Simulation summary

crystal & case & functional & remark & smallest bond length d(Si–Si) [angstrom] & largest bond length d(Si–Si) [angstrom] & Si–F(ads) bond length [angstrom] \\
\hline
Si(100)-2×1 surface saturated with H–Si–Si–OH dimers, all oriented the same way within a row & surface Si atom (bonded to 3 Si, and to F of the adsorbate; 2.8 Å below the adsorbate-free surface's top heavy atom; one of 2 alike) beside reacted ClF3 (split into Cl (on Si) and 3 × F (on Si)), surface coverage 0.85 nm⁻² & r2SCAN+rVV10 & other products may be lower & 2.33 & 2.39 & 1.62 \\